Calculated properties

Crystal  System  Method  Remark  Vacuum level at the polarization's positive face minus that at its negative face [eV]
isolated slab with 8 metal-atom layers built from bulk ferroelectric Pca21 ZrO2 in the (101) orientation  polar axis c, at +3% biaxial strain, bare  LDA on r²SCAN+rVV10 geometries  not checked against measurements; it may have no barrier to the lower form; only metastable  -0.80
isolated slab with 6 metal-atom layers built from bulk ferroelectric Pca21 Hf0.5Zr0.5O2 in the (001) orientation  polar axis c, Hf and Zr in alternate planes, at -3% biaxial strain, with 1 × (OH⁻ added on the positive face and H⁺ added on the negative face) per 25 Å² cell  r²SCAN+rVV10  not checked against measurements; sensitive to the arrangement of H  -0.66
isolated slab with 8 metal-atom layers built from bulk ferroelectric Pca21 HfO2 in the (011) orientation  polar axis c, with 1 H2O taken up on each face and 1 × (H⁺ taken off on the positive face and H⁺ added on the negative face) per 37 Å² cell  r²SCAN on r²SCAN+rVV10 geometries  not checked against measurements; sensitive to the arrangement of H  0.35